DFT results

CdSn3Se4 (R-3m), R3m site ordering, fraction of unlike pairs = 12% by SOGGA (remark: doubtful: it includes the strain energy of another functional's geometry) → total-energy difference E − E(ordered R-3m) -7.442 meV per atom
CuInSe2 (C2/m), P2/m order with 50% unlike pairs by HSE06 (remark: doubtful: it includes the strain energy of another functional's geometry) → total-energy difference E − E(ordered R-3m) 0.009 meV per atom
Sr2BiI (P4/mmm), P2/m site ordering, fraction of unlike pairs = 67% by HSE06 (remark: doubtful: it includes the strain energy of another functional's geometry) → total-energy difference E − E(ordered R-3m) 69.35 meV per atom
PdAu (Fd-3m) by PBEsol → total-energy difference E − E(ordered R-3m) -1.059 meV per atom